formula	space group	case	method	remark	result
HoKO2	R-3m	-	r2SCAN	-	modulus of elasticity in shear 57 GPa; E 143 GPa
TiSn15S32	R-3m	(10-11) surface	r2SCAN	-	surface energy per unit area 0.4 J/m^2
GaYBa2Te5	Cmc2_1	-	r2SCAN	-	electronic contribution to the dielectric constant from r2SCAN 7.57
Cu3Ni2Li	P4mm	-	r²SCAN+rVV10	-	computed band-gap energy 0.0 eV
Ir8SnCu8Sr15O48	P1	-	r²SCAN+U	the magnetic order is undecided	maximum local moment m_max 1.12 μ_B; magnetization 0.12 T; energetic preference for ferromagnetism over the lowest-lying alternative ordering -7 meV per magnetic atom
BeTaB (10-12)	P6_3/mmc	slab: large	BEEF-vdW, on RPBE's structures	-	adsorption energy ΔE_O calculated with the BEEF-vdW functional -2.71 eV
Sc6SiSe5	C2/m	V_Se^0 defect	r2SCAN	-	change in net magnetic moment per vacancy 0.00 μ_B
Hf4BN3	Pm-3m	dilute limit of Hg doping	r2SCAN	-	Hg solution energy E_sol 5.32 eV; Hg dissolution enthalpy under solute-saturated conditions 5.42 eV; Hg-induced volume change per dopant atom 21.5 Å³
chalcopyrite zinc tin diarsenide	-	-	r2SCAN	-	bulk modulus B0 62 GPa
Ca12Fe4GaAl3Zr8Si4O48	C2	-	r²SCAN+U	-	formation energy -3.3 eV atom⁻¹
Ni2CeSi3	I4/mmm	-	r2SCAN	-	formation energy -0.7 eV atom⁻¹
RuZr8Y7N16	P-1	-	r2SCAN	-	modulus of elasticity in shear 145 GPa; E 355 GPa